Computed values

Calculations on the band of the antisymmetric stretch of H bonded to B and Si (mixed with the symmetric stretch of H bonded to B and Si; one mode per cell) at the reacting site after the step B2H6(g) → BH3* + BH3(g) (at the two atoms of one dimer (bare Si and bare Si)) on otherwise H-terminated Si(001)-2×1 (A_cell = 2.4 nm²) with PBEsol (remark: not checked against measurements; the product may have lower forms) yield an infrared intensity (per cell, field normal to the surface) of 3.5 km/mol. Calculations on the band of the bend of OH bonded to Si (mixed with the Si-O stretch of OH bonded to Si; motion of the slab's own bonds; the higher in wavenumber of 2 such; one mode per cell) at the reacting site before the step O-H* + SiMe3Cl → O-SiMe2Cl* + CH4 on amorphous SiO2 with a surface OH density of 4.1 nm⁻² (A_cell = 1.5 nm²) with r²SCAN+rVV10 (remark: not checked against measurements; one small patch, and a learned potential made the glass; less sure, as it couples to atoms that were held) yield an infrared intensity (per cell, field normal to the surface) of 79 km/mol.